Computed values

beta-N4Si3 in P63/m, No. 176, point defect Hg(Si), charge -1, spin 1/2, about Cs symmetry, nucleus: Si with 4 N at 1.69 to 1.73 Å, 1.69 Å from the atom with the most spin
functional: PBEsol on HSE06 geometries
site spin magnetisation (Voronoi-cell integration): 0.007 electrons

aqueous acid attack by H3O⁺ on cluster-modeled SnO2 (Sn(OH)3-OSn(OH)3) with hydrolytic Sn-O bond rupture, extra explicit H2O: 3, etchant: 1 mol/L, reaction type: hydrolysis
functional: LC-ωPBE-D3(BJ)/SMD//B3LYP-D4
remark: this method missed its lab check; the metal has fewer neighbors than in many solids, so may react far more easily than its film; the metal may hold too few waters; ωB97M-V's barriers on metals are below measured ones; forms with a further bridge, which can be much lower, were left out
Gibbs free energy barrier at 25 °C (largest rise from the reactants or any preceding minimum): 47.4 kJ/mol
log10(k_Eyring/s⁻¹) per bond at 25 °C with 1 mol/L etchant: 4.5

monoclinic ZrO2 in P21/c, La on Zr's site next to Sc on Zr's site, charge -1, spin 1/2, about C1 symmetry
functional: PBEsol on HSE06 geometries
remark: this charge is never the stable one
total net spin on lanthanum atoms: 0.03 electrons
total net spin on oxygen atoms: 0.99 electrons
total net spin on scandium atoms: -0.01 electrons
total net spin on zirconium atoms: -0.01 electrons

gaseous ZnEt(NMe2), name: (dimethylamido)(ethyl)zinc
functional: binary-encounter-Bethe (BEB) theory on G0W0 levels//ωB97X-D3(BJ)
remark: not checked against measurements
σ_ion (total, electron impact, 50 eV): 16.6 Å²
σ_ion (total, electron impact, 70 eV): 17.8 Å²
σ_ion (total, electron impact, 100 eV): 17.5 Å²
σ_ion (total, electron impact, 200 eV): 14.4 Å²
σ_ion (total, electron impact, 500 eV): 8.86 Å²
σ_ion (total, electron impact, 1000 eV): 5.52 Å²

gas-phase dissociative electron attachment e⁻ + GeCl2(SMe2) → GeCl2⁻ + Me2S
functional: CCSD(T)//ωB97X-D3(BJ)
remark: not checked against measurements
reaction threshold energy from thermochemistry at 0 K: -0.65 eV

a rearranged form of amorphous SiO2 with free OH, after adsorbing 1.4 HF per nm², 1.45 nm² cell
functional: r²SCAN+rVV10
remark: a rebuilt layer, which a real surface needn't reach; one patch of a glass that a learned potential made
vacuum-level shift ΔE_vac from the unmodified surface, with the slab-interior potential as reference: 0.07 eV

the reaction N2H4* → NH2NH* + H* on Ru(10-15) precovered with 5.9 C2H5 per nm², 1.35 nm² cell
functional: harmonic transition-state theory on RPBE//rev-vdW-DF2
remark: the layer rearranges into a lower form than its reference; the layer rearranges into a higher form than its reference, and a lower one may exist; the layer has a lower arrangement that the search missed; the barrier may be too high, as the path starts above the reactants' lowest state; the search may have missed a lower arrangement of the layer
log10 of the backward rate constant in site⁻¹ s⁻¹ at 300 °C and unit coverages: 1.9

Si(100)-(2×1):H (one H per dimer atom), reaction Si-H* + SiH3(NSi2H6) → Si-NSi2H6* + SiH4 (ligand's swap with surface hydrogen), simulation box cross-sectional area: 1.18 nm2
functional: transition-state theory on HSE06-D3(BJ)//r²SCAN+rVV10
remark: not checked against measurements
log10 of the first-order rate constant in s⁻¹ for barrier crossing from the adsorbed state at 300 °C: -2.6
log10 of the first-order rate constant in s⁻¹ for barrier crossing from the adsorbed state at 400 °C: -0.6

unsupported (-111) nanosheet comprising 6 cationic layers of m-HfO2 (P21/c), bare, doped with 2 N for O and 1 O vacancy per 44 Å² cell, dopants in the second cation layer
functional: r²SCAN+rVV10
remark: not checked against measurements; includes a move of the O vacancy to the surface; the k-mesh can miss a band edge
IE (dopant-side face): 6.30 eV
E_vac − E_CBM at the surface near the dopants: 2.12 eV
E_vac − E_CBM at the far surface: 2.67 eV
computed E_gap (counting any surface states): 4.18 eV

p(2×2)-reconstructed Ge(100) slab (initially adsorbate-free, tilted dimers) with O added at a surface density of 3.1 nm⁻², recoil ejection of Ge from the surface, kick along the outward normal to the Ge atom, which has 1 Ge-Ge and 3 Ge-O bonds to the surface and is outermost, 1.28 nm² cell at 0 K, one trajectory after a recoil of 4.322 eV, the departing fragment being the kicked atoms with any ligands that hung on them, less any that have broken away
functional: r²SCAN molecular dynamics
remark: may be off, as the trajectory didn't conserve energy well
upward displacement of the departing fragment at t = 16.39 fs: 0.53 angstrom
upward displacement of the departing fragment at t = 34.39 fs: 1.00 angstrom
upward displacement of the departing fragment at t = 58.39 fs: 1.52 angstrom
upward displacement of the departing fragment at t = 88.39 fs: 2.03 angstrom
upward displacement of the departing fragment at t = 124.39 fs: 2.52 angstrom
upward displacement of the departing fragment at t = 169.39 fs: 3.00 angstrom

gas-phase protolysis Co(Me-amd)2 + HI → Co(Me-amd)I + HMe-amd, HMe-amd: N,N'-dimethylacetamidine, Me-amd: N,N'-dimethylacetamidinate
functional: ωB97M-V//ωB97X-D3(BJ)
remark: this method missed its lab check on transition metals' reaction enthalpies
heat of reaction ΔH at 298 K: -54.2 kJ/mol
ΔG_rxn (100 °C, 1 bar): -71.1 kJ/mol
ΔG_rxn (200 °C, 1 bar): -76.2 kJ/mol
ΔG_rxn (300 °C, 1 bar): -81.2 kJ/mol
ΔG_rxn (400 °C, 1 bar): -86.3 kJ/mol

the reaction Mo(CH2CHCH2)Cp(CO)2* → Mo(CH2CHCH)Cp(CO)2* + H* on Mo(110) precovered with 11.4 O per nm², 1.75 nm² cell
functional: harmonic transition-state theory on optB88-vdW//rev-vdW-DF2
remark: the same calculation in rev-vdW-DF2 missed its lab check on clean surfaces' barriers; the layer has a lower arrangement that the search missed; the layer rearranges into a higher form than its reference, and a lower one may exist; may be too fast, as any rise to the separated fragments isn't counted
base-10 logarithm of the reaction probability per incident gas molecule at 300 °C, if not blocked by the layer: 0.0